Crystal	Space group	System	Method	Remark	Total energy relative to the FM-initialised calculation [meV per Ni atom]
Ni2CdO4	Fd-3m	non-spin-polarized	DFT (PBEsol)	-	76.48
Ag2NiPd	Pmmm	ferromagnetic (001) sheets with alternating magnetization	DFT (PBEsol)	doubtful: it includes the strain energy of another functional's geometry	-3.41
Ni3Zn2O5	R-3m	non-spin-polarized	PBE+U	doubtful: it includes the strain energy of another functional's geometry	2360
WNiO4	P2/c	non-spin-polarized	DFT (r2SCAN)	-	1341
hcp Ni	-	non-spin-polarized	vdW-DF-cx	doubtful: it includes the strain energy of another functional's geometry	51.53
CuAu-type PtNi	-	ferromagnetic (110) sheets with alternating magnetization	DFT (r2SCAN)	doubtful: it includes the strain energy of another functional's geometry	65.96
Ni3SO6	R3	no spin	optB88-vdW	doubtful: it includes the strain energy of another functional's geometry	117.0
Ni4Pd3	R3m	non-spin-polarized	DFT (LDA)	doubtful: it includes the strain energy of another functional's geometry	51.40